DFT results

crystal; space group; system; functional; theoretical energy gap [eV]
Co2Al3; R-3m; (10-11) surface, 9.4 Å film; HSE12; 0.00